DFT results

ThBi₂ (space group No. 129) was studied in PET-OMat, quasi-harmonic to first order, on a structure that the potential relaxed and DFT didn't, where its axial thermal expansivity (1/c)(dc/dT) at 300 K from an ML potential equals -1.3 ppm/°C.
EuAu₂Si₂ (space group No. 139) was studied in DFT-r2SCAN, where its mass per unit volume equals 10.40 g cm⁻³, its signed distance to the hull of all other phases (positive above) equals -49 meV/atom, its cohesive energy equals 4.26 eV per atom and its density of states at the Fermi level equals 0.50 per eV per atom.
2H-TaTe2 (space group P63/mmc) was studied in r2SCAN+rVV10, where its absolute spin polarisation at the Fermi level equals 16 %.
Within DFT-r2SCAN, LiSr2TiN3 (space group P4/nmm) is found to have a net spin moment of 0.0 μB/atom.